DFT results

Crystal & Symmetry & Method & Average volume per atom [Å³/atom] \\
\hline
Ca$_{3}$Sb$_{3}$Tm & Cc & r²SCAN+rVV10 & 28.9 \\